Q: What does r2SCAN+rVV10 give for C6H14S2Te (P-1)?
A: The tellurium 5p occupation number per atom is 3.8, the VBM-referenced center of mass of the occupied Te 5p partial DOS is -1.91 eV, the sulfur 3p occupation number per atom is 4.3 and the VBM-referenced center of mass of the occupied S 3p partial DOS is -2.28 eV.

Q: What does r2SCAN+rVV10 give for La2NI2F (Ibam)?
A: The Vzz at the F nucleus is -0.87 ×10²¹ V/m² and the EFG asymmetry parameter η at the F site is 0.35.

Task: estimate the DFT-r2SCAN result for RePr3O7 (Cmcm).
Answer: average QTAIM atomic volume of Pr 17.0 Å3, average QTAIM atomic volume of Re 10.3 Å3 and average QTAIM atomic volume of O 13.8 Å3

Q: What does DFT-r2SCAN give for Pd7YSi2 (I4/mmm)?
A: The spectral reflectance R(λ) at 450 nm is 54 %, the spectral reflectance R(λ) at 550 nm is 54 %, the spectral reflectance R(λ) at 633 nm is 52 % and the spectral reflectance R(λ) at 650 nm is 51 %.

Q: What does DFT-r2SCAN give for RhLiGeO4 (Imma)?
A: The effective hole mass parallel to b is 9.1 m_0 and the hole mass along the a-axis is 9.6 m_0.

Task: estimate the DFT-r2SCAN result for VYGe3 (P63/mmc).
Answer: plasma frequency ωp 0.90 eV, root mean square (RMS) electron velocity on the Fermi surface 1.94 ×10⁵ m/s, product of resistivity and mean free path 134 ×10⁻¹⁶ Ω m², ωp,min 0.62 eV, largest intraband plasma frequency 1.00 eV and product of resistivity and electron mean free path along the most favourable axis 113 ×10⁻¹⁶ Ω m²

Task: estimate the DFT-HSE06 result for KGdTe2 (R-3m).
Answer: theoretical energy band gap 1.94 eV

Task: estimate the r2SCAN+rVV10 result for IrMgKCl6 (P-31c).
Answer: potassium 3p occupation number per atom 6.0, VBM-referenced center of mass of the occupied K 3p partial DOS -12.61 eV, iridium 5d occupation number per atom 7.4, VBM-referenced center of mass of the occupied Ir 5d partial DOS -2.08 eV, chlorine 3p occupation number per atom 5.5 and VBM-referenced center of mass of the occupied Cl 3p partial DOS -3.10 eV